Computed values

crystal & space group & system & functional & energy in LDA above the mixture of its competing phases [meV per atom] \\
\hline
SrNiSb & P-6m2 & compare: mixture & LDA against the same mixture & 27 \\
tetragonal YC$_{2}$ & - & compare: mixture & LDA against the same mixture & 78 \\
BaRu$_{2}$Sb$_{2}$ & I4/mmm & compare: mixture & LDA against the same mixture & 59 \\
FeNi$_{2}$P$_{2}$ & P$\bar{4}$m2 & compare: mixture & LDA against the same mixture & 98 \\
Na$_{2}$Mg$_{2}$Br$_{3}$Cl$_{3}$ & R3 & compare: mixture & LDA against the same mixture & 50 \\
CaNiH$_{3}$ & Pm$\bar{3}$m & compare: mixture & LDA against the same mixture & -51 \\
TaVH$_{3}$ & Cmme & compare: mixture & LDA against the same mixture & 75 \\
ordered Ta$_{0.5}$Nb$_{0.5}$B$_{2}$ & Pmmm & compare: mixture & LDA against the same mixture & 4 \\
Ti2B2O & P-6m2 & compare: mixture & LDA against the same mixture & 67 \\
YNi2RhPt2 & Cmmm & compare: mixture & LDA against the same mixture & 17 \\
BaGe(BO$_{3}$)$_{2}$ & R$\bar{3}$ & compare: mixture & LDA against the same mixture & 43 \\
LiSn$_{3}$ & F$\bar{4}$3m & compare: mixture & LDA against the same mixture & 68 \\
BaAgH & Cmcm & compare: mixture & LDA against the same mixture & 91 \\
Mg$_{3}$AlN$_{3}$ & R3m & compare: mixture & LDA against the same mixture & 69 \\
Ca2MgCd & P4/mmm & compare: mixture & LDA against the same mixture & 7 \\